Computed values

CaGaSi (space group P-6m2) | r2SCAN | density 3.57 g/cm³ | energy above competing phases 3 meV/atom | cohesive energy 3.73 eV/atom | states at Fermi level 0.29 per eV per atom
Ra3Pd2PtHg3 (space group #189) | r2SCAN | volume 28.5 Å³ per atom
ScTiTaO6 (space group #7) | r²SCAN, of the electrons alone, at long wavelengths | refractive index 2.267 | birefringence 0.115
Na3Cu3N2 (space group #155) | r2SCAN | volume 16.8 Å³ per atom
chalcopyrite CuFeSe2 | r²SCAN+rVV10 | energy of formation -0.34 eV per atom
LiAg2 (space group P-3m1) | r²SCAN+rVV10 | volume 16.2 Å³ per atom
KHoTi2O6 (space group #31) | r2SCAN (remark: 4f moments left out) | net moment 0.00 μB per atom
LaPdSb (space group #186) | PBEsol, at 300 K with vibrations | volume at 300 K with vibrations by PBEsol 24.62 Å³ per atom